[r²SCAN+rVV10] sodium lead antimonide NaPbSb (P63mc, no. 186): formation energy from the elements = -0.3 eV per atom